Computed values

r²SCAN+rVV10 gives Ta3W2Fe (P4/mmm) a density of states within about 0.4 eV of the Fermi level of 0.655 states/eV per atom, a spin polarisation near the Fermi level of 19.21 % and a largest spin moment on one atom of 1.708 μB.